DFT results

formula & symmetry & method & remark & result \\
\hline
CsRbPb$_2$Cl$_3$IBr$_2$ & Pmm2 & MACE-MPA-0 (machine-learned potential) & doubtful: the cell and its end members may not have kept one structure & energy relative to the composition-weighted average of Cs$_2$Pb$_2$Cl$_3$IBr$_2$ and Rb$_2$Pb$_2$Cl$_3$IBr$_2$ in their Pmm2 forms 0.083 meV atom⁻¹ \\
ZrV$_2$O$_6$H$_2$ & P$\bar{3}$m1 & PBEsol & doubtful & hole conductivity effective mass (directional harmonic mean) 2.298 m₀ \\